Calculated properties

Within vdW-DF-cx, a 2D form of Pt2SnS2Te3Se (+2.4% uniaxial strain along the shortest lattice vector, other dimensions fixed) (remark: doubtful) is found to have a mean electron effective mass of 4.04 electron masses.
ZnGeTi2O6 in R3, #146 (under biaxial strain of -3% in the (0001) plane, other dimensions fixed) was studied in mBJ (remark: doubtful), where its mean electron effective mass equals 2.92 electron masses.
CaF2 in Fm-3m was studied in PBE, where its mean electron effective mass equals 0.55 electron masses.
Within r²SCAN, NbTaLuLaO8 in P2, #3 (under biaxial strain of +2% in the (010) plane, other dimensions fixed) is found to have a mean electron effective mass of 2.63 electron masses.
Within PBE+D3(BJ), MgSn5O6 in P4mm, #99 is found to have a mean electron effective mass of 0.34 electron masses.
Within r²SCAN, iron trigallide in P42/mnm, #136 (remark: doubtful) is found to have a mean electron effective mass of 1.03 electron masses.
SnZrBa2O6 in P4/mmm, #123 (+1.5% [001] uniaxial strain) was studied in PBEsol, where its mean electron effective mass equals 0.31 electron masses.
Within PBEsol, 15R-silicon carbide (+1.2% (0001) biaxial strain) is found to have a mean electron effective mass of 0.34 electron masses. When unstrained SiC (15R, R3m) is measured, the electron mass is 1 m_e.
m-hafnia was studied in PBE, where its mean electron effective mass equals 1.46 electron masses.
Within PBE, WSnO5 in Pm, #6 (sheared by +5.4% between the [100] and [010] axes) (remark: doubtful: the cells may differ in a second way, such as a distortion that only some of them made, so their differences needn't come from the stated change) is found to have a mean electron effective mass of 0.57 electron masses.
Within r2SCAN+D3(BJ), MoWSe2Te2 in P-6m2, #187 is found to have a mean electron effective mass of 0.64 electron masses.
Within PBEsol, Sn2SSe3 in C2 is found to have a mean electron effective mass of 0.18 electron masses.